Calculated properties

cubic Y2O3 (Ia-3, No. 206), cobalt substitutional on yttrium, charge +2, spin 3, on the Y site with 6 O at a mean 2.28 Å, about C1 symmetry, nucleus: Co with 4 O at 1.83 to 1.85 Å, part of the defect and with the most spin by HSE (remark: transition-metal guests' couplings missed their lab check; a lower, rearranged state exists; the orbital term is left out, and may be large) → smallest-magnitude principal value of the ⁵⁹Co hyperfine tensor -137 MHz, ⁵⁹Co HFC principal value Aii of intermediate magnitude -140 MHz, ⁵⁹Co A-tensor principal component (largest in magnitude) -141 MHz, cobalt-59 Fermi contact coupling due to core polarisation -139 MHz